Calculated properties

formula; system; method; remark; result
amorphous HfAl2O5; reaction Al-O + HCl → Al-Cl + H-O of one molecule with one Al-O bond, at one 1.68 Å bond picked as typical, with the attacked Al bonded to 4 O, and the leaving O to 2 Al at an angle of 139° to the bond, before the molecule comes; r2SCAN+rVV10; a learned potential made the glass; "atoms-in-molecules (AIM) charge on the Al undergoing attack 2.49 e; net atomic charge of the leaving O from Bader analysis -1.62 e"
amorphous phase of LaAlO₃; reaction Al-O + H2 → Al-H + H-O of one molecule with one Al-O bond, at one 1.78 Å bond picked for a low transition state, with the attacked Al bonded to 4 O, and the leaving O to 3 Al and 1 La at angles of 91°, 92° and 175° to the bond, with the molecule beside it, before it reacts; r2SCAN+rVV10; a learned potential made the glass; "atoms-in-molecules (AIM) charge on the Al undergoing attack 2.47 e; net atomic charge of the leaving O from Bader analysis -1.64 e; net atomic charge of the molecule's attacking H from Bader analysis 0.03 e; net atomic charge of the transferred H from Bader analysis -0.05 e"